Simulation summary

Sr2YCu4O8 in Cmmm
functional: DFT (r2SCAN)
magnetic moment per atom: 0.00 μB per atom

SnAlLa2 in P21/m, monoclinic
functional: DFT (r2SCAN)
magnetic moment per atom: 0.26 μB per atom

CuLi6Cl8 in I4/mmm, tetragonal
functional: DFT (r2SCAN)
magnetic moment per atom: 0.00 μB per atom

CrB-type GaLu
functional: DFT (r2SCAN)
magnetic moment per atom: 0.10 μB per atom

MnCu2TlCl8 in P-1, triclinic
functional: r²SCAN+U+rVV10
magnetic moment per atom: 0.00 μB per atom

CrPd3 in I4/mmm
functional: DFT (r2SCAN)
magnetic moment per atom: 0.00 μB per atom

Li3Ni3O3F5 in Cm
functional: r²SCAN+U
magnetic moment per atom: 0.00 μB per atom

PdAgF6 in Cc, monoclinic
functional: DFT (r2SCAN)
magnetic moment per atom: 0.12 μB per atom

ordered W0.8Mo0.2Cr in P4/mmm, tetragonal
functional: DFT (r2SCAN)
magnetic moment per atom: 0.04 μB per atom

Sc5Te3 in P63/mcm, hexagonal
functional: DFT (r2SCAN)
magnetic moment per atom: 0.00 μB per atom

CuKRbBr4 in P21/m, monoclinic
functional: r²SCAN+rVV10
magnetic moment per atom: 0.00 μB per atom

La4Co3FeO12 in P-1
functional: r²SCAN+U
magnetic moment per atom: 0.45 μB per atom

V15Mo in Cmmm
functional: DFT (r2SCAN)
magnetic moment per atom: 0.00 μB per atom

Al5Fe6Nb in Immm, orthorhombic
functional: DFT (r2SCAN)
magnetic moment per atom: 0.00 μB per atom

NiCl3 in P312, trigonal
functional: r²SCAN+U+rVV10
magnetic moment per atom: 0.08 μB per atom

NiCu2O4 in C2/m, monoclinic
functional: r²SCAN+U
magnetic moment per atom: 0.00 μB per atom

CrMgF6 in R-3, rhombohedral
functional: r²SCAN+U
magnetic moment per atom: 0.25 μB per atom

NiRh2S4 in Imma
functional: DFT (r2SCAN)
magnetic moment per atom: 0.00 μB per atom

La4Ba in I4/mmm, tetragonal
functional: DFT (r2SCAN)
magnetic moment per atom: 0.00 μB per atom

Gd2GaGe in Amm2
functional: DFT (r2SCAN)
magnetic moment per atom: 3.81 μB per atom

CePo2 in P4/nmm, tetragonal
functional: r²SCAN+rVV10
magnetic moment per atom: 0.00 μB per atom

CuSc6As2 in P-62m, hexagonal
functional: DFT (r2SCAN)
magnetic moment per atom: 0.62 μB per atom

Gd3LiSiS7 in P63, hexagonal
functional: DFT (r2SCAN)
magnetic moment per atom: 0.58 μB per atom

MnTaTe4 in P-3m1
functional: r²SCAN+rVV10
magnetic moment per atom: 0.55 μB per atom

InBa7Sb2O2 in I4/mmm, tetragonal
functional: r²SCAN+rVV10
magnetic moment per atom: 0.00 μB per atom

Cr4ZnSe8 in F-43m, cubic
functional: DFT (r2SCAN)
magnetic moment per atom: 0.77 μB per atom

PuPaLa2N6 in P21/c, monoclinic
functional: DFT (r2SCAN)
magnetic moment per atom: 0.00 μB per atom

ZnIrFeV in F-43m, cubic
functional: DFT (r2SCAN)
magnetic moment per atom: 0.00 μB per atom

ordered TiPtIn0.5Al0.5 in P-6m2, hexagonal
functional: DFT (r2SCAN)
magnetic moment per atom: 0.00 μB per atom

ZnRb3O3 in C2/m, monoclinic
functional: DFT (r2SCAN)
magnetic moment per atom: 0.14 μB per atom

CsPdTc2O8 in C2/m
functional: DFT (r2SCAN)
magnetic moment per atom: 0.08 μB per atom

ZnAg2Ba5 in I4/mcm, tetragonal
functional: DFT (r2SCAN)
magnetic moment per atom: 0.02 μB per atom